HfTa5C5 in C2/m, dilute Y solute | r²SCAN | Y solution energy E_sol 0.13 eV | solution energy of Y at the solubility limit 0.48 eV | change in crystal volume on incorporating a single yttrium impurity 8.4 Å³
Co3Pd in P63/mmc, isolated Y impurity | r²SCAN | Y solution energy E_sol 0.78 eV | solution energy of Y at the solubility limit 4.20 eV | change in crystal volume on incorporating a single yttrium impurity 15.5 Å³
Hf4N5 in I4/m, isolated Y impurity | r²SCAN | Y solution energy E_sol -1.79 eV | solution energy of Y at the solubility limit 1.37 eV | change in crystal volume on incorporating a single yttrium impurity 6.8 Å³
Hf3N in R-3c, isolated Y impurity | r²SCAN | Y solution energy E_sol 0.88 eV | solution energy of Y at the solubility limit 0.88 eV | change in crystal volume on incorporating a single yttrium impurity 6.1 Å³
Ti2CN in R-3m, isolated Y impurity | r²SCAN | Y solution energy E_sol 0.25 eV | solution energy of Y at the solubility limit 2.28 eV | change in crystal volume on incorporating a single yttrium impurity 10.3 Å³
ScZr3N in Pm-3m, isolated Y impurity | r²SCAN | Y solution energy E_sol 0.48 eV | solution energy of Y at the solubility limit 0.48 eV | change in crystal volume on incorporating a single yttrium impurity 6.0 Å³